Simulation summary

Crystal, Case, Method, Remark, Result
polar orthorhombic (Pca21) ZrO2 with N on 3.12% of the anion sites and H on 3.12% of the anion sites, "Zr32O60N2H2 supercell, zero stress", r²SCAN+rVV10, -, cell volume normalised by the number of cation sites 33.97 Å3; average polar anion displacement relative to the fluorite structure 0.281 Å
layered hexagonal (held flat) GaN with Mg on 4.17% of the cation sites and Nb on 2.08% of the cation sites, "stress-free, one quasi-random Ga45Mg2NbN48 cell", r²SCAN+rVV10, -, cell volume normalised by the number of cation sites 22.33 Å3; c/a lattice parameter ratio 1.414
polar orthorhombic HfO2 (space group 29) with cation-site B at 6.25% and compensating O vacancies on 1.56% of the O sublattice, "zero external stress, single Hf30B2O63 SQS cell, concerted ferroelectric switching via tetragonal geometry", r²SCAN+rVV10, the tetragonal structure is distorted, V/N_cation at the transition state 33.37 Å3; theoretical band gap (at the transition state) 4.60 eV
Ca-doped tetragonal (P42/nmc) Hf0.5Zr0.5O2 with Ca on 3.12% of cation sites and compensating vacancies on 1.56% of O sites, "εxx = εyy = 0% referred to the polar phase's (001) plane, this phase's own lowest-energy orientation, one SQS realization, Zr16Hf15CaO63", r²SCAN+rVV10, -, "cell volume normalised by the number of cation sites 33.60 Å3; average in-plane stress (positive = tensile, negative = compressive) 1.1 GPa"
polar orthorhombic Hf0.5Zr0.5O2 (space group 29) with cation-site Y at 6.25% and compensating O vacancies on 1.56% of the O sublattice, "(001) film, -3% biaxial strain, Hf15Zr15Y2O63 SQS cell, homogeneous polarization switching via Pbcm with O crossing the cation planes", r²SCAN+rVV10, -, V/N_cation at the transition state 32.44 Å3; theoretical band gap (at the transition state) 3.66 eV
"Zr-doped Pca21 HfO2, 25% of cation sites, with (100)-layered dopants occupying adjacent cation planes in sequence", "Hf24Zr8O64 supercell, zero stress", r²SCAN+rVV10, -, cell volume normalised by the number of cation sites 33.29 Å3; average polar anion displacement relative to the fluorite structure 0.288 Å
"Sn-substituted Pca2₁ HfO2, 3.12% of cation sites", "zero stress, one Hf31SnO64 SQS supercell, coherent switching, oxygen moving across the cation planes, Pbcm pathway", r²SCAN+rVV10, -, V/N_cation at the transition state 32.27 Å3; theoretical band gap (at the transition state) 4.55 eV
polar orthorhombic (Pca21) ZrO2 with Gd on 6.25% of the cation sites and compensating vacancies on 1.56% of the O sites, "(111) film at +2% biaxial strain, one quasi-random Zr30Gd2O63 cell, uniform polarization reversal with the polar and spacer layers swapping roles", r²SCAN+rVV10, 4f levels left out, V/N_cation at the transition state 34.88 Å3; theoretical band gap (at the transition state) 4.28 eV
"AlN in the flat-layer P6_3/mmc-type hexagonal structure (planarity imposed), with Mg on 16.7% and Ta on 8.33% of cation sites", "cell and ions relaxed to zero stress, single Al36Mg8Ta4N48 SQS cell", r²SCAN+rVV10, -, cell volume normalised by the number of cation sites 20.56 Å3; c/a lattice parameter ratio 1.243
polar orthorhombic (Pca21) HfO2 with Ca on 6.25% of the cation sites and Mo on 6.25% of the cation sites, "zero external stress, single Hf28Ca2Mo2O64 SQS cell, concerted ferroelectric switching via tetragonal geometry", r²SCAN+rVV10, -, V/N_cation at the transition state 33.65 Å3; theoretical band gap (at the transition state) 2.43 eV
w-GaN with 18.8% Ti and 6.25% compensating vacancies on the cation sublattice, "zero external stress, single Ga36Ti9N48 SQS cell, concerted ferroelectric switching via layered hexagonal geometry", r²SCAN+rVV10, -, V/N_cation at the transition state 21.95 Å3; axial ratio c/a of the saddle-point configuration 1.361; theoretical band gap (at the transition state) 1.98 eV
"Al/F co-doped HfO2 (antipolar o-phase, Pbca, 6.25% Al on cation sites, 3.12% F on anion sites)", "cell and ions relaxed to zero stress, single Hf30Al2O62F2 SQS cell", r²SCAN+rVV10, -, cell volume normalised by the number of cation sites 32.55 Å3
"antipolar orthorhombic (Pbca) ZrO2 with Si on 12.5% of the cation sites, with the dopants filling adjacent cation planes in turn, normal to the polar phase's c axis", "Zr28Si4O64 supercell, zero stress", r²SCAN+rVV10, -, cell volume normalised by the number of cation sites 33.12 Å3
"polar orthorhombic (Pca21) HfO2 with 50% Zr on the cation sites, the dopants filling adjacent cation planes in turn, normal to the b axis", "stress-free Hf16Zr16O64 supercell, uniform polarization switching with interchange of the polar and nonpolar layers", r²SCAN+rVV10, another path to the same state is lower, V/N_cation at the transition state 35.76 Å3; theoretical band gap (at the transition state) 5.24 eV
wurtzite AlN with In on 4.17% of the cation sites, "stress-free, one quasi-random Al46In2N48 cell, uniform polarization reversal through the layered hexagonal structure", r²SCAN+rVV10, -, V/N_cation at the transition state 19.93 Å3; axial ratio c/a of the saddle-point configuration 1.293; theoretical band gap (at the transition state) 3.58 eV
zinc blende GaN with Nd on 33.3% of the cation sites, "stress-free, one quasi-random Ga32Nd16N48 cell", r²SCAN+rVV10, -, cell volume normalised by the number of cation sites 27.55 Å3